Calculated properties

When the (11-20) trigonal TaNbC surface (P3m1, no. 156) (t_film = 7.8 Å) is calculated with PBE, the density of states within about 0.2 eV of the Fermi level is 0.637 states/eV per atom. We ran PBEsol on Si5C2Ge3 (Cm) and found that its density of states within about 0.2 eV of the Fermi level is 0.118 states/eV per atom. When a sheet of HfSeTe (P3m1) (1 layer) is calculated with LDA, the density of states within about 0.2 eV of the Fermi level is 0.213 states/eV per atom. When the (111) surface of Ni3In (Pm-3m) (6.5 Å film) is calculated with PBE, the density of states within about 0.2 eV of the Fermi level is 1.198 states/eV per atom, the spin polarisation near the Fermi level is -57.13 % and the largest spin moment on one atom is 0.403 μB. When the (001) surface of PdNi2 (C2/c) (8.4 Å film) is calculated with vdW-DF, the density of states within about 0.2 eV of the Fermi level is 1.645 states/eV per atom, the spin polarisation near the Fermi level is -82.02 % and the largest spin moment on one atom is 0.776 μB. When the (110) surface of Fe2CoNi (Pmmm) (4.1 Å film) is calculated with PBE, the density of states within about 0.2 eV of the Fermi level is 1.049 states/eV per atom, the spin polarisation near the Fermi level is -63.32 % and the largest spin moment on one atom is 2.884 μB. We ran r2SCAN on the (110) surface of TiVC2 (P4/mmm) (8.4 Å film) and found that its density of states within about 0.2 eV of the Fermi level is 0.317 states/eV per atom. We ran PBEsol on the (11-20) δ1-MoN surface (t_film = 8.5 Å) and found that its density of states within about 0.2 eV of the Fermi level is 0.625 states/eV per atom. When the (110) orthorhombic PtNiSi2 surface (Pmc2_1, no. 26) (t_film = 8.8 Å) is calculated with PBEsol, the density of states within about 0.2 eV of the Fermi level is 0.359 states/eV per atom. We ran r2SCAN on the (100) orthorhombic PdNiInSb surface (Pmn2_1, no. 31) (t_film = 3.6 Å) and found that its density of states within about 0.2 eV of the Fermi level is 0.642 states/eV per atom. When the (001) orthorhombic TaNb2C3 surface (Immm, no. 71) (t_film = 14.3 Å) is calculated with vdW-DF-cx, the density of states within about 0.2 eV of the Fermi level is 0.415 states/eV per atom. When the (11-20) surface of LaNi2Si (R-3m) (6.0 Å film) is calculated with LDA, the density of states within about 0.2 eV of the Fermi level is 0.997 states/eV per atom. We ran r²SCAN+rVV10 on the (001) orthorhombic ZrRuP surface (Pnma, no. 62) (t_film = 7.3 Å) and found that its density of states within about 0.2 eV of the Fermi level is 0.797 states/eV per atom. When trigonal Ni2AuIn2 (P3m1, no. 156) is calculated with PBE, the density of states within about 0.2 eV of the Fermi level is 0.526 states/eV per atom. When tetragonal WSi2 (I4/mmm, no. 139) is calculated with WC, the density of states within about 0.2 eV of the Fermi level is 0.085 states/eV per atom. We ran PBE on the (100) tetragonal La2NiS4 surface (I4/mmm, no. 139) (t_film = 11.7 Å) and found that its density of states within about 0.2 eV of the Fermi level is 0.570 states/eV per atom, its spin polarisation near the Fermi level is -47.28 % and its largest spin moment on one atom is 0.727 μB. When tetragonal SrSnP (P4/nmm, no. 129) is calculated with r2SCAN, the density of states within about 0.2 eV of the Fermi level is 0.255 states/eV per atom. When rhombohedral AuAg (R-3m, no. 166) is calculated with PW91, the density of states within about 0.2 eV of the Fermi level is 0.279 states/eV per atom and the mean Fermi velocity is 13.39 10⁵ m/s. When the (110) cubic PdZnAl surface (F-43m, no. 216) (t_film = 8.3 Å) is calculated with PBEsol, the density of states within about 0.2 eV of the Fermi level is 0.390 states/eV per atom. We ran r2SCAN on hexagonal NbO2 (P6_3/mmc, no. 194) and found that its density of states within about 0.2 eV of the Fermi level is 0.748 states/eV per atom. When the (11-20) trigonal Ge4Si3C surface (P3m1, no. 156) (t_film = 7.5 Å) is calculated with PBEsol, the density of states within about 0.2 eV of the Fermi level is 0.209 states/eV per atom. We ran LDA on the (10-10) NiAs-type CrSb surface (t_film = 13.9 Å) and found that its density of states within about 0.2 eV of the Fermi level is 0.539 states/eV per atom and its largest spin moment on one atom is 3.294 μB. We ran PBEsol on rock-salt HfN (Fm-3m) and found that its density of states within about 0.2 eV of the Fermi level is 0.303 states/eV per atom and its mean Fermi velocity is 10.95 10⁵ m/s. When a freestanding sheet of rhombohedral MgNSe3 (R-3, no. 148) (number of layers: 2) is calculated with LDA, the density of states within about 0.2 eV of the Fermi level is 0.182 states/eV per atom. When a sheet of SnCuS2 (P4mm) (3 layers) is calculated with LDA (remark: doubtful: the k-mesh, or the interpolation on it, may be too coarse), the density of states within about 0.2 eV of the Fermi level is 0.388 states/eV per atom. When the (11-20) hexagonal MoP surface (t_film = 6.5 Å) is calculated with LDA, the density of states within about 0.2 eV of the Fermi level is 0.793 states/eV per atom. When a slab model of the (11-20) surface of TaB2 (thickness ≈ 9 Å, Mo substituted for the outermost Ta) is calculated with LDA, the density of states within about 0.2 eV of the Fermi level is 0.463 states/eV per atom. When the (010) monoclinic TaNbAl6 surface (C2/m, no. 12) (t_film = 9.6 Å) is calculated with vdW-DF, the density of states within about 0.2 eV of the Fermi level is 0.436 states/eV per atom. We ran AM05 on the (001) monoclinic FeTi2S4 surface (C2/m, no. 12) (t_film = 10.1 Å) (remark: doubtful) and found that its density of states within about 0.2 eV of the Fermi level is 0.518 states/eV per atom. When the (100) tetragonal TiMoN surface (I-4m2, no. 119) (t_film = 6.3 Å) is calculated with optB88-vdW, the density of states within about 0.2 eV of the Fermi level is 0.859 states/eV per atom. When monoclinic TaReSi4 (C2/m, no. 12) is calculated with vdW-DF2, the density of states within about 0.2 eV of the Fermi level is 0.200 states/eV per atom. When the (0001) hexagonal Lu surface (P6_3/mmc, no. 194) (t_film = 8.0 Å) is calculated with r²SCAN+SOC, the density of states within about 0.2 eV of the Fermi level is 2.171 states/eV per atom.